the eta-AuSn4(001) surface (Ccce) (6.6 Å thick) was studied in PBE, where its E_surf equals 0.4 J/m^2.
Within LDA, the Ge5Si2C3(11-20) surface (R3m) (3.5 Å thick) (remark: doubtful: it includes the strain energy of another functional's geometry) is found to have an E_surf of 0.8 J/m^2.
Within PBEsol, an Y atom occupying a Ce lattice site (Y_Ce) in CeCo2Si2 (I4/mmm) (sublattice concentration 1/5) is found to have a density of states N(E) averaged over approximately E_F ± 0.4 eV of 1.163 states/eV per atom.
Within SevenNet-l3i5 (machine-learned potential), a neutral Te vacancy (V_Te) in trigonal Te (P3121) (27-atom simulation cell, with respect to the elemental phases) is found to have a ΔE_f of 0.3 eV. In experiments on Te (P3121), the vacancy formation energy is 0.8 eV (single crystal, approximate, from quenched-in acceptor concentration attributed to vacancies, quenching).